First-principles data

The (001) surface of scheelite-type CaMoO4 (space group I41/a) was studied in r²SCAN, where its E_vac − E_VBM equals 7.7 eV.